[r2SCAN] Hf1 N2 Sc1 (R-3m): mass density = 9.10 g/cc, signed distance to the hull of all other phases (positive above) = -3 meV atom⁻¹, cohesive energy (E_coh) = 7.10 eV per atom, electronic DOS g(EF) = 0.22 per eV per atom
[r²SCAN+D4] Al4V2O11 (P-1): mass density = 2.76 g/cc, signed distance to the hull of all other phases (positive above) = 102 meV atom⁻¹